Computed values

- bare α-quartz SiO2(0001), closed by siloxane bridges, etch step (*O)2SiF2 + HF(g) → (*O)SiF3 + *OH (HF breaking the Si-O back bond; once the site has reacted with 2 HF), 1.44 nm² cell: r²SCAN+rVV10 (remark: one edge is a state of the slab's back) position of the slab's highest filled level prior to reaction, with the vacuum level set to zero -8.85 eV, E_LUMO − E_vac of the slab before reaction -2.51 eV